Q: What does PET-MAD corrected by r2SCAN, by classical dynamics give for Cu$_5$TlSe$_3$ [P4$_2$/mnm] (remark: the mean slope of a curved Arrhenius plot)?
A: The Arrhenius barrier E$_{act}$ for Cu diffusion in the ideal crystal, by MD with a DFT-corrected force field is 0.59 eV.